[r2SCAN on r2SCAN+rVV10 geometries] bare, distorted (100) surface of cubic TaN, surface Ta atom (bonded to 5 N, and to N of the adsorbate; 0.1 Å below the adsorbate-free surface's top heavy atom) beside intact adsorbed N2O, surface coverage 0.65 nm⁻² (remark: the thin slab distorts; the surface is metastable, as it has a lower form; at best metastable, as a reacted form is lower): Ta Bader charge (ground state) = 2.27 e, Q_Bader of Ta (final state, incl. core-hole charge) = 1.82 e
[r2SCAN] O vacancy near an interface of the HfO2/SiO2/Si(001) stack, 0.3 Å into the Si from interface 1, the upper (001) face of Si against SiO2, total charge 0, reaction: among the atoms of Si-Si + HCl, a step that breaks Si-Si, Hf-Cl and O-H and forms Si-H, Si-Cl and Si-H (remark: one path at one site in one model; a more direct path may be much lower; an end point may not be fully relaxed; more than one step, with one saddle converged; the path dips below its end; only H's modes are counted; not checked against measurements): ΔZPE of the forward barrier for H = -0.145 eV, ZPE correction to the forward barrier (D) = -0.102 eV, change in reverse barrier height due to zero-point energy, H case = -0.074 eV, zero-point contribution to the barrier of the back reaction with deuterium = -0.052 eV, ZPE(final state) − ZPE(initial state), H isotope = -0.071 eV, ZPE correction to ΔE_rxn with D in place of H = -0.050 eV
[ωB97M-V//r2SCAN+rVV10] B2H6 adsorbed on fluorinated monoclinic HfO2(001) with 7.6 bridging F per nm², 0.95 intact molecules per nm² (remark: not checked against measurements; one of several forms of this termination; the surface is metastable, as it has a lower form; at best metastable, as a reacted form is lower in r2SCAN+rVV10): energy of adsorption, negative when adsorption is favorable = -0.55 eV
[r2SCAN+rVV10] β-Si3N4(0001) with 6.0 surface NH2 and 6.0 surface NH species per square nanometre, reaction N-H* + N-SiHCl2* → (N)2SiHCl* + HCl (later ligand exchange; following N-H* + SiHCl3 → N-SiHCl2* + HCl; the grafted Si is bonded to one NH of the surface), in-plane supercell area 1.50 nm² (remark: the saddle covers only a later part of the step): transition-state interatomic distance of the Si–N bond made in the reaction = 1.99 angstrom, transition-state interatomic distance of the N–H bond broken in the reaction = 1.39 angstrom, transition-state interatomic distance of the Si–Cl bond broken in the reaction = 3.89 angstrom, lower bound on the imaginary mode frequency at the first-order saddle point = 1085 cm-1
[harmonic transition-state theory on optB88-vdW//rev-vdW-DF2] reaction cyclo[CH2CH2CH2CH2CH2CH]* → cyclo[CH2CH2CH2CH2CHCH]* + H* on Mo/N-terminated β-Mo2N(001) (remark: the same calculation in rev-vdW-DF2 missed its lab check on barriers): 200 °C forward rate constant, log10(k/s⁻¹) = 8.5, 300 °C forward rate constant, log10(k/s⁻¹) = 9.4, 400 °C forward rate constant, log10(k/s⁻¹) = 10.0, lg(k_rev/s⁻¹) at 300 °C, site-normalised, unit coverages = 8.3
[HSE06 (relaxed in HSE06)] self-trapped holes (a peroxide at charge +2) in amorphous Ga-Zn oxide (Ga:Zn = 5:1), on atoms within a few Å of an O site at the top of the valence band, originally bonded to Zn at 1.89 Å, Ga at 1.90 Å, Zn at 1.95 Å (remark: a learned potential made the glass; not checked against measurements, and a related check on crystals missed; one site in one model): charge-state transition level (+2/0) under the CBM = 2.52 eV, charge-state transition level (+2/+1) under the CBM = 2.21 eV, charge-state transition level (+1/0) under the CBM = 2.82 eV, charge-state transition level (+2/0) referenced to the VBM = 0.88 eV, charge-state transition level (+2/+1) referenced to the VBM = 1.19 eV, charge-state transition level (+1/0) referenced to the VBM = 0.58 eV
[HSE06 ΔSCF on r2SCAN geometries] amorphous oxide with a metal composition of In:Ga:Zn = 3:1:2, O atom (neighbours Ga at 1.84 Å (which has 5 O), In at 2.07 Å (4 O), In at 2.15 Å (6 O); 3.86 Å from the defect) at interstitial H (charge -1; as H on metal; nearest metals Zn at 1.7 Å, In at 1.9 Å, In at 2.8 Å, Zn at 3.0 Å and Zn at 3.2 Å) (remark: not checked against measurements; a learned potential made the glass; usually not the lowest form at this charge; includes a lasting rearrangement of the glass; without the cell's charged background, about 0.2 eV higher per unit of positive charge): O 1s BE shift vs. mean O BE of the defect-free film = -0.04 eV
[RPBE//rev-vdW-DF2] reaction Al(CH3)3(g) → 1/4 Al4C3(s) + 9/4 CH4(g) (remark: this method missed its lab check, putting depositions too far uphill): ΔE_elec of reaction = -1.28 eV, reaction Gibbs energy at 200 °C with all gaseous species at partial pressures of 1 bar = -1.62 eV, reaction Gibbs energy at 300 °C with all gaseous species at partial pressures of 1 bar = -1.69 eV, reaction Gibbs energy at 400 °C with all gaseous species at partial pressures of 1 bar = -1.75 eV
[r2SCAN with HSE06 band edges] CuAu-ordered Ga0.5Al0.5As, Mg_i defect, alloy with ordered site occupancies (remark: a further charge may be stable; a lower state may be missing): highest thermodynamically stable charge state = 2 e
[ωB97M-V//ωB97X-D3(BJ)] gaseous Au(PF3)⁻, anion of: (trifluorophosphine)gold: spin multiplicity of the ground state = 1
[harmonic transition-state theory on r2SCAN+rVV10//rev-vdW-DF2] the reaction Ir(Me-amd)* → Ir* + Me-amd* on Al/Ir-terminated IrAl(110), Me-amd: N,N'-dimethylacetamidinate (remark: the same calculation in rev-vdW-DF2 missed its lab check on barriers): 200 °C forward rate constant, log10(k/s⁻¹) = 6.9, 300 °C forward rate constant, log10(k/s⁻¹) = 7.6, 400 °C forward rate constant, log10(k/s⁻¹) = 8.1, lg(k_rev/s⁻¹) at 300 °C, site-normalised, unit coverages = 10.5
[RPBE//rev-vdW-DF2] reaction Al(Me-amd)* → Al* + Me-amd* on Al-terminated θ-CuAl2(001) precovered with 10.9 Al per nm², 1.46 nm² cell, Me-amd: N,N'-dimethylacetamidinate (remark: this method puts whole depositions too far uphill; the surface itself rearranges; an adsorbed state may be short-lived): reaction energy relative to isolated adsorbed species, without coadsorbate interactions = 0.08 eV
[transition-state theory on r2SCAN+rVV10] a single Ir adatom on Cu(100) under 3% of biaxial tension (remark: not checked against measurements; the prefactor is assumed, and may be tenfold off): rate constant kex(25 °C) per path for exchange with a surface atom = 830000 s⁻¹, rate constant kex(100 °C) per path for exchange with a surface atom = 1.7e+07 s⁻¹, rate constant kex(250 °C) per path for exchange with a surface atom = 5.5e+08 s⁻¹, rate constant kex(400 °C) per path for exchange with a surface atom = 3.7e+09 s⁻¹
[HSE06 on r2SCAN geometries] amorphous indium zinc oxide with an atomic In:Zn ratio of 1:2, O atom (bonded to 4 Zn at 1.91 to 2.13 Å), pristine structure from quench run 2 (remark: such values missed their lab check; a learned potential made the glass): ¹⁷O NMR quadrupolar coupling parameter C_Q = 3.31 MHz
[RPBE//rev-vdW-DF2] AlCl2* → AlCl* + Cl* on Al/Sc-terminated Al3Sc(111) (remark: this method puts whole depositions too far uphill): reaction energy relative to isolated adsorbed species, without coadsorbate interactions = -0.08 eV
[BEEF-vdW on rev-vdW-DF2 geometries] adsorbate-free Mo(110) surface, ordered monolayer of the carboxylic acid C3H6O2 (R-COOH → RCOO* + ½ H2, R = ethyl) (remark: this kind of calculation missed its lab check; at one density or more, a carboxylate has bent over, and binds through its carbon too): coverage Γ of lowest E per molecule (tested at 3.58, 4.09 and 4.77) = 3.58 molecules/nm²
[LAK on r2SCAN geometries] amorphous In-Ga-Zn oxide (In:Ga:Zn = 1:3:2), O atom (bonded to 1 In, 2 Ga and 1 Zn; 3.75 Å from the defect) at an O vacancy holding one H (charge -1; as H on metal; the missing O was bonded to 2 In, 1 Ga and 1 Zn; nearest metals In at 2.0 Å, In at 2.2 Å, Ga at 2.2 Å, Zn at 2.3 Å and Ga at 3.5 Å) (remark: such values missed their lab check; a learned potential made the glass; metals trap two of the electrons, and in HSE06 such forms are almost never as stable as charge +1): ¹⁷O NMR quadrupolar coupling parameter C_Q = -2.26 MHz
[optB86b-vdW on r2SCAN geometries] Ta4N3 [I4/mmm, no. 139], Cu_i defect, alloy with ordered site occupancies (remark: not checked against measurements): dissolution energy of Cu, referenced to bulk Cu = 3.18 eV
[PBEsol on r2SCAN geometries] added Ni atom in a-Ni60Nb40, largest interstitial voids as initial sites, relaxed, arithmetic mean over sites (remark: not checked against measurements; a learned potential made the glass): dissolution energy relative to bulk Ni = 0.06 eV
[r2SCAN] Hf0.5Zr0.5O2 (polar orthorhombic, Pca2_1) co-doped with Al on 3.12% and Ga on 3.12% of cation sites, with charge-compensating vacancies on 1.56% of the O sublattice, fully relaxed, single Hf15Zr15AlGaO63 SQS (remark: not checked against measurements): arithmetic mean of the Voigt and Reuss bulk moduli = 196 GPa, Hill-averaged shear modulus = 90 GPa
[a collision-limit estimate on ωB97M(2)//PBE0-D3(BJ)] the gas-phase reaction Se(iPr)2 → Se(iPr) + iPr (remark: not checked against measurements): log10 of the upper limit to the high-pressure-limit rate constant (s⁻¹) at 200 °C = -9.5, log10 of the upper limit to the high-pressure-limit rate constant (s⁻¹) at 300 °C = -4.2, log10 of the upper limit to the high-pressure-limit rate constant (s⁻¹) at 400 °C = -0.6
[r2SCAN] amorphous In-Ga-Zn oxide (In:Ga:Zn = 1:2:1), O atom (bonded to 3 Ga at 1.84 to 1.88 Å), defect-free, quenched sample 4 (remark: such values missed their lab check; a learned potential made the glass): ¹⁷O NMR quadrupolar coupling parameter C_Q = 5.76 MHz, EFG tensor asymmetry = 0.37
[ωB97X-D3(BJ)] gaseous BMe2I⁻, doublet, anion of: iododimethylborane (remark: the ion is at best metastable): B–C interatomic distance (central atom to ligand) = 1.598 angstrom, B–I interatomic distance = 2.331 angstrom, ∠C–B–C = 119 deg, angle between the B–C and B–I bonds = 109 deg
[PBEsol with a finer k-mesh on r2SCAN+rVV10 geometries] shorted FeCAP made of (001)-oriented Pca21 Hf0.5Zr0.5O2 and Mo(110) electrodes, 8 cation planes thick, ordered alloy, bcc Mo strained to fit the film, abrupt single-domain model, polarization counted from cubic fluorite, polarized from bottom to top, with one O vacancy between cation planes 4 and 5 from the bottom, on a site that is fourfold in the bulk, one per 79 Å², neutral cell (remark: not checked against measurements): E_f(vacancy) (vs. O2 at 0 K, uncorrected) = 6.06 eV
[PBEsol] Ir_4 cluster adsorbed on a freestanding MoS2 monolayer with a top-side S vacancy concentration of 1/16, most stable structure located, not reacted with the substrate (remark: the same calculation in r2SCAN+rVV10 missed its lab check; each separated part has a vacancy of its own): energy released per atom when isolated adatoms aggregate into the cluster (positive if exothermic) = 0.20 eV, detachment energy of one atom to an isolated adatom = 0.54 eV, energy to split into supported clusters of 2 and 2 atoms = 1.56 eV
[CCSD(T)//ωB97X-D3(BJ)] the gas-phase dissociation AlH(CF3) → AlH + CF3 (remark: not checked against measurements): bond dissociation energy (BDE) at 0 K = 1.86 eV
[harmonic transition-state theory on optB88-vdW//rev-vdW-DF2] SiH4* → SiH3* + H* on Ni/Si-terminated NiSi(111) (remark: the same calculation in rev-vdW-DF2 missed its lab check on barriers; the saddle is mainly another motion than the bond's breaking): 200 °C forward rate constant, log10(k/s⁻¹) = 8.8, 300 °C forward rate constant, log10(k/s⁻¹) = 9.2, 400 °C forward rate constant, log10(k/s⁻¹) = 9.6, lg(k_rev/s⁻¹) at 300 °C, site-normalised, unit coverages = 0.0, log10 of the fraction of gas-phase collisions with the surface that lead to reaction at 300 °C = -2.0
[ωB97M-V/C-PCM//B3LYP-D4] aqueous cleavage of the Si-O bond of SiH2(SiH3)-OH (a cluster model of silicon) by HF with H3O⁺, 3 more waters included explicitly, 1 mol dm⁻³ etchant with its components already associated, proceeds associatively (remark: this method missed its lab check; the change with temperature is unreliable): per-bond log10 TST rate (rate in s⁻¹) for 1 M preassociated etchant at T = 80 °C = 3.9
[rev-vdW-DF2//r2SCAN+rVV10] SiO2(101) surface (α-cristobalite) bearing 4.9 OH/nm² as single silanols, reaction O-HfI3* + NH3 → O-HfI2(NH2)* + HI (co-reactant's ligand exchange; following O-H* + HfI4 → O-HfI3* + HI; the grafted Hf is bonded to one O and one OH of the surface), in-plane supercell area 1.63 nm² (remark: not checked against measurements): adsorption energy before reaction (negative if bound) = -1.12 eV, energy of reaction between isolated reactants and isolated products = 0.77 eV, best-site reaction energy including product desorption, from separated reactants to separated products (best of the sites found) = 0.60 eV, energy of the adsorbed products relative to the separated reactants, before desorption = 0.24 eV, desorption energy of the gaseous product = 0.53 eV
[HSE06] wurtzite cadmium(II) selenide [P6_3mc, no. 186], Li_Cd defect: shortest Li–Se bond length, q = +1 = 2.41 angstrom, off-center distance of the Li dopant, charge state +1 = 0.49 angstrom
[PBEsol ΔSCF on r2SCAN+rVV10 geometries] bare Co(0001) slab, O atom (bonded to H and C, and to Co of the surface) of intact adsorbed iPrOH, surface coverage 1.19 nm⁻² (remark: the hole is probably overscreened in this small cell): O 1s core-level binding energy relative to EF (calibrated against one experimental peak) = 532.74 eV
[ωB97M-V/C-PCM//B3LYP-D4] wet-etch step in which aqueous H3O⁺ breaks the Si-Br bond of SiH(SiH3)2-Br (a model cluster for silicon previously etched with a halogen) by acid hydrolysis, 3 added explicit waters, c(etchant) = 1 mol/L, along the associative path (remark: this method missed its lab check; the change with temperature is unreliable; probably too high, as the hydronium must stay beside the bond): log10 of the per-bond transition state theory rate in s⁻¹ at 80 °C in 1 M etchant = 0.7, log10 of the per-bond transition state theory rate in s⁻¹ at 160 °C in 1 M etchant = 1.0